Computed values

monoclinic hafnium oxide (space group No. 14), Si on the Hf site complexed with interstitial N, charge -1, at a 4-fold site of O, C1 symmetry, local vibrational mode: the 4th highest of 4, shared by the defect's Si and N / r²SCAN (remark: its lab check passed, but had no case like this; may lie within the host's longitudinal optical band) / isotope shift of the harmonic wavenumber (³⁰Si in place of ²⁸Si at the defect's Si): -6.1 cm-1 / isotope shift of the harmonic wavenumber (¹⁵N in place of ¹⁴N at the defect's N): -11.8 cm-1
beta-gallium oxide, interstitial N, charge -1, at a 3-fold site of O, Cs symmetry, local vibrational mode: the only one, mainly a stretch of O-N / r²SCAN (remark: its lab check passed, but had no case like this) / isotope shift of the harmonic wavenumber (¹⁵N in place of ¹⁴N at the defect's N): -14.1 cm-1 / isotope shift of the harmonic wavenumber (¹⁸O in place of ¹⁶O at an O 1.43 Å from the defect's N): -31.7 cm-1
hexagonal gallium nitride, N self-interstitial, charge +2, C1 but nearly Cs symmetry, local vibrational mode: the 2nd highest of 3, mostly of atoms other than the defect's N, in a phonon gap / r²SCAN (remark: its lab check passed, but had no case like this) / isotope shift of the harmonic wavenumber (¹⁵N in place of ¹⁴N at an N 1.19 Å from the defect's N): -13.1 cm-1
bixbyite indium oxide, interstitial N, charge +1, C1 symmetry, local vibrational mode: the only one, mainly a stretch of O-N / r²SCAN (remark: its lab check passed, but had no case like this) / isotope shift of the harmonic wavenumber (¹⁵N in place of ¹⁴N at the defect's N): -26.0 cm-1 / isotope shift of the harmonic wavenumber (¹⁸O in place of ¹⁶O at an O 1.25 Å from the defect's N): -38.4 cm-1
α-quartz silica, C on the Si site complexed with a Si-site vacancy, charge 0, C1 symmetry, local vibrational mode: the highest of 5, in a phonon gap / r²SCAN (remark: its lab check passed, but had no case like this; may depend on the cell's size and k-points) / isotope shift of the harmonic wavenumber (¹³C in place of ¹²C at the defect's C): -14.7 cm-1 / isotope shift of the harmonic wavenumber (¹⁸O in place of ¹⁶O at a nearby O): -20.2 cm-1
c-silicon, substitutional Ge complexed with interstitial C, charge 0, Cs symmetry, local vibrational mode: the 2nd highest of 2, mainly a stretch of Si-C / r²SCAN / isotope shift of the harmonic wavenumber (¹³C in place of ¹²C at the defect's C): -27.7 cm-1 / isotope shift of the harmonic wavenumber (³⁰Si in place of ²⁸Si at a Si 1.73 Å from the defect's C): -7.0 cm-1
4H-SiC (space group P63mc), Mg on Si's site next to interstitial C, 4H polytype, charge -2, Cs symmetry, local vibrational mode: the 3rd highest of 3, in a phonon gap / r²SCAN (remark: its lab check passed, but had no case like this) / isotope shift of the harmonic wavenumber (¹³C in place of ¹²C at the defect's C): -3.7 cm-1
monoclinic zirconia, C on the O site complexed with Mg on the Zr site, charge +4, at a 3-fold site of O, C1 symmetry, local vibrational mode: the highest of 3 / r²SCAN (remark: its lab check passed, but had no case like this) / isotope shift of the harmonic wavenumber (¹³C in place of ¹²C at the defect's C): -45.3 cm-1